{"compound": "amorphous SiO2 with a surface OH density of 4.1 nm⁻²", "system": "band of the Si-O stretch of O bonded to Hf and Si (mixed with the antisymmetric Hf-O stretch of O bonded to Hf and Si; Si-O stretch of OH bonded to Si; the lower in wavenumber of 2 such; one mode per cell) at the reacting site after the step O-H* + O-HfI3* → (O)2HfI2* + HI (earlier: HfI4 binds at O-H and loses I as HI), 1.5 nm² supercell", "method": "rev-vdW-DF2", "remark": "one small patch, and a learned potential made the glass; the product may have lower forms", "mean bond length ⟨r⟩ of the stretching bonds [Å]": 1.629}